DFT results

PBEsol predicts that Nb transport along the coincidence interface of Ru(0001) with TiN(111), Ti-terminated (coincidence-site match of 16:13 surface cells, θ = 13.9°, TiN strain 0.3%, 0.3%) (remark: the same calculation in r2SCAN missed its lab check; an idealized interface) has a ΔE$_{sub}$ of Nb relative to the most stable Nb state there of 0.00 eV and an energy of substitutional Nb paired with an Ru-site vacancy, relative to the lowest-energy Nb state there of 1.71 eV.